collision-limit rate theory on PW6B95-D3(BJ)//ωB97X-D3(BJ) gives the gas-phase ligand exchange NiH(tmeda)Cl + SiH4 → NiH2(tmeda) + SiH3Cl (tmeda: tetramethylethylenediamine) (remark: not checked against measurements; no saddle was found, and the real rate may be far lower; a ground state's spin is unsure; needs a change of spin, so may be far slower; a second search found a slower path, over a saddle) a base-10 logarithm of an upper bound to the triplet-path bimolecular rate constant in cm³ molecule⁻¹ s⁻¹ at 100 °C in the high-pressure limit of -18.6, a base-10 logarithm of an upper bound to the triplet-path bimolecular rate constant in cm³ molecule⁻¹ s⁻¹ at 200 °C in the high-pressure limit of -16.7, a base-10 logarithm of an upper bound to the triplet-path bimolecular rate constant in cm³ molecule⁻¹ s⁻¹ at 300 °C in the high-pressure limit of -15.4 and a base-10 logarithm of an upper bound to the triplet-path bimolecular rate constant in cm³ molecule⁻¹ s⁻¹ at 400 °C in the high-pressure limit of -14.5.

collision-limit rate theory on CCSD(T)//ωB97X-D3(BJ) predicts that ZrHCl3 + AlH3 → ZrH2Cl2 + AlH2Cl (gas-phase ligand exchange) (remark: not checked against measurements; no saddle was found, and the real rate may be far lower; the pair may be trapped as a complex) has an upper-bound log₁₀[k∞(100 °C)/(cm³ molec⁻¹ s⁻¹)] of -15.8, an upper-bound log₁₀[k∞(200 °C)/(cm³ molec⁻¹ s⁻¹)] of -14.2, an upper-bound log₁₀[k∞(300 °C)/(cm³ molec⁻¹ s⁻¹)] of -13.1 and an upper-bound log₁₀[k∞(400 °C)/(cm³ molec⁻¹ s⁻¹)] of -12.3.

collision-limit rate theory on CCSD(T)//ωB97X-D3(BJ) gives the gas-phase ligand exchange Ti(N(CH3)2)2Cl2 + AlCl3 → Ti(N(CH3)2)Cl3 + Al(N(CH3)2)Cl2 (remark: not checked against measurements; no saddle was found, and the real rate may be far lower; the pair may be trapped as a complex) an upper-bound log₁₀[k∞(100 °C)/(cm³ molec⁻¹ s⁻¹)] of -10.7, an upper-bound log₁₀[k∞(200 °C)/(cm³ molec⁻¹ s⁻¹)] of -10.4, an upper-bound log₁₀[k∞(300 °C)/(cm³ molec⁻¹ s⁻¹)] of -10.2 and an upper-bound log₁₀[k∞(400 °C)/(cm³ molec⁻¹ s⁻¹)] of -10.1.

collision-limit rate theory on ωB97M-V//ωB97X-D3(BJ) gives NiCl2 + H2O2 → Ni(OOH)Cl + HCl (gas-phase protonolysis) (remark: this method missed its lab check on rates; no saddle was found, and the real rate may be far lower) an upper-bound log₁₀[k∞(100 °C)/(cm³ molec⁻¹ s⁻¹)] of -14.8, an upper-bound log₁₀[k∞(200 °C)/(cm³ molec⁻¹ s⁻¹)] of -13.6, an upper-bound log₁₀[k∞(300 °C)/(cm³ molec⁻¹ s⁻¹)] of -12.7 and an upper-bound log₁₀[k∞(400 °C)/(cm³ molec⁻¹ s⁻¹)] of -12.1.

collision-limit rate theory on r2SCAN-D4//ωB97X-D3(BJ) gives the gas-phase protolysis Ni(tmeda)Cl2 + HN(CH3)2 → Ni(N(CH3)2)(tmeda)Cl + HCl (tmeda: tetramethylethylenediamine) (remark: the same calculation in ωB97M-V missed its lab check on rates; no saddle was found, and the real rate may be far lower) an upper-bound log₁₀[k∞(100 °C)/(cm³ molec⁻¹ s⁻¹)] of -30.0, an upper-bound log₁₀[k∞(200 °C)/(cm³ molec⁻¹ s⁻¹)] of -25.9, an upper-bound log₁₀[k∞(300 °C)/(cm³ molec⁻¹ s⁻¹)] of -23.2 and an upper-bound log₁₀[k∞(400 °C)/(cm³ molec⁻¹ s⁻¹)] of -21.3.

collision theory for hard spheres 5 Å across gives the gas-phase insertion Mo((CH3)3CN)2Cl2 + SiCl2 → Mo((CH3)3CN)2(SiCl3)Cl (remark: not checked against measurements; no saddle was found, and the real rate may be far lower; may be far slower at low pressure) an upper-bound log₁₀[k∞(100 °C)/(cm³ molec⁻¹ s⁻¹)] of -9.6, an upper-bound log₁₀[k∞(200 °C)/(cm³ molec⁻¹ s⁻¹)] of -9.5, an upper-bound log₁₀[k∞(300 °C)/(cm³ molec⁻¹ s⁻¹)] of -9.5 and an upper-bound log₁₀[k∞(400 °C)/(cm³ molec⁻¹ s⁻¹)] of -9.5.

collision-limit rate theory on r2SCAN-D4//ωB97X-D3(BJ) predicts that Ga(C2H5)2F + Zn(C2H5)2 → Ga(C2H5)3 + Zn(C2H5)F (gas-phase ligand exchange) (remark: not checked against measurements; no saddle was found, and the real rate may be far lower) has an upper-bound log₁₀[k∞(100 °C)/(cm³ molec⁻¹ s⁻¹)] of -12.3, an upper-bound log₁₀[k∞(200 °C)/(cm³ molec⁻¹ s⁻¹)] of -11.7, an upper-bound log₁₀[k∞(300 °C)/(cm³ molec⁻¹ s⁻¹)] of -11.4 and an upper-bound log₁₀[k∞(400 °C)/(cm³ molec⁻¹ s⁻¹)] of -11.2.

collision-limit rate theory on ωB97M-V//ωB97X-D3(BJ) predicts that In(OH)F2 + H2O → In(OH)2F + HF (gas-phase protonolysis) (remark: this method missed its lab check on rates; no saddle was found, and the real rate may be far lower) has an upper-bound log₁₀[k∞(100 °C)/(cm³ molec⁻¹ s⁻¹)] of -13.2, an upper-bound log₁₀[k∞(200 °C)/(cm³ molec⁻¹ s⁻¹)] of -12.4, an upper-bound log₁₀[k∞(300 °C)/(cm³ molec⁻¹ s⁻¹)] of -11.9 and an upper-bound log₁₀[k∞(400 °C)/(cm³ molec⁻¹ s⁻¹)] of -11.6.

collision theory for hard spheres 5 Å across gives the gas-phase abstraction ReF6 + SiCl3 → ReF5 + SiCl3F (remark: not checked against measurements; no saddle was found, and the real rate may be far lower) an upper-bound log₁₀[k∞(100 °C)/(cm³ molec⁻¹ s⁻¹)] of -9.6, an upper-bound log₁₀[k∞(200 °C)/(cm³ molec⁻¹ s⁻¹)] of -9.6, an upper-bound log₁₀[k∞(300 °C)/(cm³ molec⁻¹ s⁻¹)] of -9.5 and an upper-bound log₁₀[k∞(400 °C)/(cm³ molec⁻¹ s⁻¹)] of -9.5.

collision theory for hard spheres 5 Å across gives the gas-phase insertion pathway from NiCl2 + SiCl2 to Ni(SiCl3)Cl (remark: not checked against measurements; no saddle was found, and the real rate may be far lower; needs a change of spin, so may be far slower; may be far slower at low pressure) a base-10 logarithm of an upper bound to the triplet-path bimolecular rate constant in cm³ molecule⁻¹ s⁻¹ at 100 °C in the high-pressure limit of -9.5, a base-10 logarithm of an upper bound to the triplet-path bimolecular rate constant in cm³ molecule⁻¹ s⁻¹ at 200 °C in the high-pressure limit of -9.5, a base-10 logarithm of an upper bound to the triplet-path bimolecular rate constant in cm³ molecule⁻¹ s⁻¹ at 300 °C in the high-pressure limit of -9.4 and a base-10 logarithm of an upper bound to the triplet-path bimolecular rate constant in cm³ molecule⁻¹ s⁻¹ at 400 °C in the high-pressure limit of -9.4.

collision-limit rate theory on PBE0-D3(BJ)//ωB97X-D3(BJ) predicts that the protonolysis reaction IrCl(CO)3 + HN(CH3)2 → Ir(N(CH3)2)(CO)3 + HCl in the gas phase (remark: the same calculation in ωB97M-V missed its lab check on rates; no saddle was found, and the real rate may be far lower) has an upper-bound log₁₀[k∞(100 °C)/(cm³ molec⁻¹ s⁻¹)] of -23.4, an upper-bound log₁₀[k∞(200 °C)/(cm³ molec⁻¹ s⁻¹)] of -20.8, an upper-bound log₁₀[k∞(300 °C)/(cm³ molec⁻¹ s⁻¹)] of -19.0 and an upper-bound log₁₀[k∞(400 °C)/(cm³ molec⁻¹ s⁻¹)] of -17.7.

collision-limit rate theory on r2SCAN-D4//ωB97X-D3(BJ) predicts that the gas-phase ligand exchange AlH(CH3)Cl + BH3 → AlH2Cl + BH2CH3 (remark: not checked against measurements; no saddle was found, and the real rate may be far lower; the pair may be trapped as a complex) has an upper-bound log₁₀[k∞(100 °C)/(cm³ molec⁻¹ s⁻¹)] of -9.2, an upper-bound log₁₀[k∞(200 °C)/(cm³ molec⁻¹ s⁻¹)] of -9.2, an upper-bound log₁₀[k∞(300 °C)/(cm³ molec⁻¹ s⁻¹)] of -9.1 and an upper-bound log₁₀[k∞(400 °C)/(cm³ molec⁻¹ s⁻¹)] of -9.1.

collision theory for hard spheres 5 Å across predicts that the gas-phase insertion pathway from TiCl4 + GeH2 to Ti(GeH2Cl)Cl3 (remark: not checked against measurements; no saddle was found, and the real rate may be far lower; may be far slower at low pressure) has an upper-bound log₁₀[k∞(100 °C)/(cm³ molec⁻¹ s⁻¹)] of -9.5, an upper-bound log₁₀[k∞(200 °C)/(cm³ molec⁻¹ s⁻¹)] of -9.5, an upper-bound log₁₀[k∞(300 °C)/(cm³ molec⁻¹ s⁻¹)] of -9.4 and an upper-bound log₁₀[k∞(400 °C)/(cm³ molec⁻¹ s⁻¹)] of -9.4.

collision-limit rate theory on CCSD(T)//ωB97X-D3(BJ) gives the gas-phase reaction ZnCl2 + (CH3)2NNH2 → Zn(CH3N(CH3)NH)Cl + HCl (remark: the same calculation in ωB97M-V missed its lab check on rates; no saddle was found, and the real rate may be far lower) an upper-bound log₁₀[k∞(100 °C)/(cm³ molec⁻¹ s⁻¹)] of -23.3, an upper-bound log₁₀[k∞(200 °C)/(cm³ molec⁻¹ s⁻¹)] of -20.3, an upper-bound log₁₀[k∞(300 °C)/(cm³ molec⁻¹ s⁻¹)] of -18.4 and an upper-bound log₁₀[k∞(400 °C)/(cm³ molec⁻¹ s⁻¹)] of -17.1.

collision-limit rate theory on PW6B95-D3(BJ)//ωB97X-D3(BJ) gives HfCl4 + Ga(CH3)3 → Hf(CH3)Cl3 + Ga(CH3)2Cl (gas-phase ligand exchange) (remark: not checked against measurements; no saddle was found, and the real rate may be far lower) an upper-bound log₁₀[k∞(100 °C)/(cm³ molec⁻¹ s⁻¹)] of -13.4, an upper-bound log₁₀[k∞(200 °C)/(cm³ molec⁻¹ s⁻¹)] of -12.3, an upper-bound log₁₀[k∞(300 °C)/(cm³ molec⁻¹ s⁻¹)] of -11.5 and an upper-bound log₁₀[k∞(400 °C)/(cm³ molec⁻¹ s⁻¹)] of -11.0.

collision-limit rate theory on CCSD(T)//ωB97X-D3(BJ) gives ScBr2F + HF → ScBrF2 + HBr (gas-phase protonolysis) (remark: the same calculation in ωB97M-V missed its lab check on rates; no saddle was found, and the real rate may be far lower) an upper-bound log₁₀[k∞(100 °C)/(cm³ molec⁻¹ s⁻¹)] of -9.3, an upper-bound log₁₀[k∞(200 °C)/(cm³ molec⁻¹ s⁻¹)] of -9.3, an upper-bound log₁₀[k∞(300 °C)/(cm³ molec⁻¹ s⁻¹)] of -9.2 and an upper-bound log₁₀[k∞(400 °C)/(cm³ molec⁻¹ s⁻¹)] of -9.2.

collision-limit rate theory on PBE0-D3(BJ)//ωB97X-D3(BJ) gives WH3Cl2 + H2 → WH4Cl + HCl (gas-phase protonolysis) (remark: the same calculation in ωB97M-V missed its lab check on rates; no saddle was found, and the real rate may be far lower; a second search found a slower path, over a saddle; strong spin-orbit coupling is left out) an upper-bound log₁₀[k∞(100 °C)/(cm³ molec⁻¹ s⁻¹)] of -27.5, an upper-bound log₁₀[k∞(200 °C)/(cm³ molec⁻¹ s⁻¹)] of -23.3, an upper-bound log₁₀[k∞(300 °C)/(cm³ molec⁻¹ s⁻¹)] of -20.6 and an upper-bound log₁₀[k∞(400 °C)/(cm³ molec⁻¹ s⁻¹)] of -18.7.

collision-limit rate theory on r2SCAN-D4//ωB97X-D3(BJ) predicts that the gas-phase ligand exchange ScCp2Cl + AlH3 → ScHCpCl + AlH2Cp (remark: not checked against measurements; no saddle was found, and the real rate may be far lower; the pair may be trapped as a complex) has an upper-bound log₁₀[k∞(100 °C)/(cm³ molec⁻¹ s⁻¹)] of -25.9, an upper-bound log₁₀[k∞(200 °C)/(cm³ molec⁻¹ s⁻¹)] of -22.0, an upper-bound log₁₀[k∞(300 °C)/(cm³ molec⁻¹ s⁻¹)] of -19.4 and an upper-bound log₁₀[k∞(400 °C)/(cm³ molec⁻¹ s⁻¹)] of -17.5.

collision-limit rate theory on CCSD(T)//ωB97X-D3(BJ) gives the protonolysis reaction YCl3 + (CH3)3CNH2 → Y((CH3)3CNH)Cl2 + HCl in the gas phase (remark: the same calculation in ωB97M-V missed its lab check on rates; no saddle was found, and the real rate may be far lower; the pair may be trapped as a complex) an upper-bound log₁₀[k∞(100 °C)/(cm³ molec⁻¹ s⁻¹)] of -24.3, an upper-bound log₁₀[k∞(200 °C)/(cm³ molec⁻¹ s⁻¹)] of -21.3, an upper-bound log₁₀[k∞(300 °C)/(cm³ molec⁻¹ s⁻¹)] of -19.3 and an upper-bound log₁₀[k∞(400 °C)/(cm³ molec⁻¹ s⁻¹)] of -17.9.

collision-limit rate theory on r2SCAN-D4//ωB97X-D3(BJ) predicts that CuI + SiH2Cl2 → CuH + SiHCl2I (gas-phase ligand exchange) (remark: not checked against measurements; no saddle was found, and the real rate may be far lower; a second search found a slower path, over a saddle) has an upper-bound log₁₀[k∞(100 °C)/(cm³ molec⁻¹ s⁻¹)] of -20.5, an upper-bound log₁₀[k∞(200 °C)/(cm³ molec⁻¹ s⁻¹)] of -18.1, an upper-bound log₁₀[k∞(300 °C)/(cm³ molec⁻¹ s⁻¹)] of -16.6 and an upper-bound log₁₀[k∞(400 °C)/(cm³ molec⁻¹ s⁻¹)] of -15.5.

collision-limit rate theory on r2SCAN-D4//ωB97X-D3(BJ) gives TiH3Br + SiH4 → TiH4 + SiH3Br (gas-phase ligand exchange) (remark: not checked against measurements; no saddle was found, and the real rate may be far lower) an upper-bound log₁₀[k∞(100 °C)/(cm³ molec⁻¹ s⁻¹)] of -28.8, an upper-bound log₁₀[k∞(200 °C)/(cm³ molec⁻¹ s⁻¹)] of -24.6, an upper-bound log₁₀[k∞(300 °C)/(cm³ molec⁻¹ s⁻¹)] of -21.9 and an upper-bound log₁₀[k∞(400 °C)/(cm³ molec⁻¹ s⁻¹)] of -20.0.

collision-limit rate theory on CCSD(T)//ωB97X-D3(BJ) gives TiHBr3 + BH3 → TiH2Br2 + BH2Br (gas-phase ligand exchange) (remark: not checked against measurements; no saddle was found, and the real rate may be far lower; the pair may be trapped as a complex) an upper-bound log₁₀[k∞(100 °C)/(cm³ molec⁻¹ s⁻¹)] of -24.7, an upper-bound log₁₀[k∞(200 °C)/(cm³ molec⁻¹ s⁻¹)] of -21.1, an upper-bound log₁₀[k∞(300 °C)/(cm³ molec⁻¹ s⁻¹)] of -18.8 and an upper-bound log₁₀[k∞(400 °C)/(cm³ molec⁻¹ s⁻¹)] of -17.1.

collision-limit rate theory on PBE0-D3(BJ)//ωB97X-D3(BJ) gives the vapor-phase abstraction reaction of SiH(CH3)3 with bromine atoms producing Si(CH3)3 and HBr (remark: no saddle was found, and the real rate may be far lower) an upper-bound log₁₀[k∞(100 °C)/(cm³ molec⁻¹ s⁻¹)] of -10.4, an upper-bound log₁₀[k∞(200 °C)/(cm³ molec⁻¹ s⁻¹)] of -9.9, an upper-bound log₁₀[k∞(300 °C)/(cm³ molec⁻¹ s⁻¹)] of -9.7 and an upper-bound log₁₀[k∞(400 °C)/(cm³ molec⁻¹ s⁻¹)] of -9.5.

collision-limit rate theory on CCSD(T)//ωB97X-D3(BJ) gives Ga(CH3O)2F + CH3OH → Ga(CH3O)3 + HF (gas-phase protonolysis) (remark: the same calculation in ωB97M-V missed its lab check on rates; no saddle was found, and the real rate may be far lower) an upper-bound log₁₀[k∞(100 °C)/(cm³ molec⁻¹ s⁻¹)] of -13.2, an upper-bound log₁₀[k∞(200 °C)/(cm³ molec⁻¹ s⁻¹)] of -12.6, an upper-bound log₁₀[k∞(300 °C)/(cm³ molec⁻¹ s⁻¹)] of -12.2 and an upper-bound log₁₀[k∞(400 °C)/(cm³ molec⁻¹ s⁻¹)] of -11.9.

collision-limit rate theory on PBE0-D3(BJ)//ωB97X-D3(BJ) predicts that Hf(CH3)I3 + Al(CH3)3 → Hf(CH3)2I2 + Al(CH3)2I (gas-phase ligand exchange) (remark: not checked against measurements; no saddle was found, and the real rate may be far lower) has an upper-bound log₁₀[k∞(100 °C)/(cm³ molec⁻¹ s⁻¹)] of -11.5, an upper-bound log₁₀[k∞(200 °C)/(cm³ molec⁻¹ s⁻¹)] of -10.8, an upper-bound log₁₀[k∞(300 °C)/(cm³ molec⁻¹ s⁻¹)] of -10.3 and an upper-bound log₁₀[k∞(400 °C)/(cm³ molec⁻¹ s⁻¹)] of -10.0.

collision theory for hard spheres 5 Å across predicts that the gas-phase abstraction SiH(N(CH3)2)3 + Cl → SiH(N(CH2)(CH3))(N(CH3)2)2 + HCl (remark: not checked against measurements; no saddle was found, and the real rate may be far lower) has an upper-bound log₁₀[k∞(100 °C)/(cm³ molec⁻¹ s⁻¹)] of -9.4, an upper-bound log₁₀[k∞(200 °C)/(cm³ molec⁻¹ s⁻¹)] of -9.3, an upper-bound log₁₀[k∞(300 °C)/(cm³ molec⁻¹ s⁻¹)] of -9.3 and an upper-bound log₁₀[k∞(400 °C)/(cm³ molec⁻¹ s⁻¹)] of -9.3.

collision-limit rate theory on r2SCAN-D4//ωB97X-D3(BJ) predicts that the gas-phase protolysis SnCl2 + CH3CH(CH3)OH → Sn(CH3CH(CH3)O)Cl + HCl (remark: the same calculation in ωB97M-V missed its lab check on rates; no saddle was found, and the real rate may be far lower) has an upper-bound log₁₀[k∞(100 °C)/(cm³ molec⁻¹ s⁻¹)] of -17.4, an upper-bound log₁₀[k∞(200 °C)/(cm³ molec⁻¹ s⁻¹)] of -16.0, an upper-bound log₁₀[k∞(300 °C)/(cm³ molec⁻¹ s⁻¹)] of -15.1 and an upper-bound log₁₀[k∞(400 °C)/(cm³ molec⁻¹ s⁻¹)] of -14.5.

collision-limit rate theory on PBE0-D3(BJ)//ωB97X-D3(BJ) predicts that ZrCl4 + In(CH3)3 → Zr(CH3)Cl3 + In(CH3)2Cl (gas-phase ligand exchange) (remark: not checked against measurements; no saddle was found, and the real rate may be far lower) has an upper-bound log₁₀[k∞(100 °C)/(cm³ molec⁻¹ s⁻¹)] of -12.1, an upper-bound log₁₀[k∞(200 °C)/(cm³ molec⁻¹ s⁻¹)] of -11.4, an upper-bound log₁₀[k∞(300 °C)/(cm³ molec⁻¹ s⁻¹)] of -10.9 and an upper-bound log₁₀[k∞(400 °C)/(cm³ molec⁻¹ s⁻¹)] of -10.6.

collision-limit rate theory on PW6B95-D3(BJ)//ωB97X-D3(BJ) gives the abstraction Al(CH3CH(CH3)O)(CH3)2 + Cl → Al(CH3CH(CH2)O)(CH3)2 + HCl in the gas phase (remark: no saddle was found, and the real rate may be far lower; the pair may be trapped as a complex) an upper-bound log₁₀[k∞(100 °C)/(cm³ molec⁻¹ s⁻¹)] of -9.4, an upper-bound log₁₀[k∞(200 °C)/(cm³ molec⁻¹ s⁻¹)] of -9.3, an upper-bound log₁₀[k∞(300 °C)/(cm³ molec⁻¹ s⁻¹)] of -9.3 and an upper-bound log₁₀[k∞(400 °C)/(cm³ molec⁻¹ s⁻¹)] of -9.3.

collision-limit rate theory on ωB97M-V//ωB97X-D3(BJ) predicts that ScCl3 + Ga(CH3)3 → Sc(CH3)Cl2 + Ga(CH3)2Cl (gas-phase ligand exchange) (remark: not checked against measurements; no saddle was found, and the real rate may be far lower) has an upper-bound log₁₀[k∞(100 °C)/(cm³ molec⁻¹ s⁻¹)] of -17.2, an upper-bound log₁₀[k∞(200 °C)/(cm³ molec⁻¹ s⁻¹)] of -15.3, an upper-bound log₁₀[k∞(300 °C)/(cm³ molec⁻¹ s⁻¹)] of -14.0 and an upper-bound log₁₀[k∞(400 °C)/(cm³ molec⁻¹ s⁻¹)] of -13.1.

collision-limit rate theory on PW6B95-D3(BJ)//ωB97X-D3(BJ) predicts that TiH2Br2 + BH3 → TiH3Br + BH2Br (gas-phase ligand exchange) (remark: not checked against measurements; no saddle was found, and the real rate may be far lower; the pair may be trapped as a complex) has an upper-bound log₁₀[k∞(100 °C)/(cm³ molec⁻¹ s⁻¹)] of -25.6, an upper-bound log₁₀[k∞(200 °C)/(cm³ molec⁻¹ s⁻¹)] of -22.0, an upper-bound log₁₀[k∞(300 °C)/(cm³ molec⁻¹ s⁻¹)] of -19.6 and an upper-bound log₁₀[k∞(400 °C)/(cm³ molec⁻¹ s⁻¹)] of -17.9.

collision-limit rate theory on r2SCAN-D4//ωB97X-D3(BJ) gives HfHI3 + H2 → HfH2I2 + HI (gas-phase protonolysis) (remark: the same calculation in ωB97M-V missed its lab check on rates; no saddle was found, and the real rate may be far lower) an upper-bound log₁₀[k∞(100 °C)/(cm³ molec⁻¹ s⁻¹)] of -34.7, an upper-bound log₁₀[k∞(200 °C)/(cm³ molec⁻¹ s⁻¹)] of -28.8, an upper-bound log₁₀[k∞(300 °C)/(cm³ molec⁻¹ s⁻¹)] of -25.0 and an upper-bound log₁₀[k∞(400 °C)/(cm³ molec⁻¹ s⁻¹)] of -22.4.